First-principles data

crystal, case, theory, remark, "free surface segregation energy E_seg (bulk Mo substitutional reference, as-cleaved solute site, exothermic negative) [eV]"
As at the Σ17 (530)[001] symmetrical tilt grain boundary in body-centred cubic Mo, 0.87 nm² per solute atom, r2SCAN, not checked against measurements, -2.93